Simulation summary

NiSi (Pnma, #62), molybdenum diffusion by exchange with a vacancy, Ni-site species + V_Ni pair, cell setting with b < a < c | PBEsol on r2SCAN geometries (remark: the same calculation in r2SCAN missed its lab check) | Ea for diffusion at constant cv 1.88 eV
CH3CCC(CH3)O adsorbed on Co/Si-terminated CoSi2(110) | rev-vdW-DF2 (remark: this method missed its lab check on binding energies) | G_ads (harmonic), 10 Pa, 200 °C -1.52 eV | G_ads (harmonic), 10 Pa, 300 °C -1.20 eV | G_ads (harmonic), 10 Pa, 400 °C -0.88 eV
reactant complex for gas-phase oxidative addition of HI to Ni(PF3)3 to give NiHI(PF3)3, spin multiplicity 1 | ωB97X-V | distance between the I and H atoms whose bond is broken in the reaction 1.61 angstrom | Mayer bond order of the reaction's scissile I–H bond 0.95 | r_Ni–I (bond formed during the reaction) 2.61 angstrom | Mayer bond order of the Ni–I bond formed in the reaction 0.47 | r_Ni–H (bond formed during the reaction) 3.32 angstrom | Mayer bond order of the Ni–H bond formed in the reaction 0.00
CH3NH_ads → CH2NH_ads + H_ads on silicon-terminated Mo5Si3(110) | harmonic transition-state theory on rev-vdW-DF2 (remark: this method missed its lab check on barriers) | log10 of the forward rate coefficient in s⁻¹ at 200 °C -4.3 | log10 of the forward rate coefficient in s⁻¹ at 300 °C -1.3 | log10 of the forward rate coefficient in s⁻¹ at 400 °C 0.9 | log10(k_rev/s⁻¹) at 300 °C, per site at unit coverages -1.4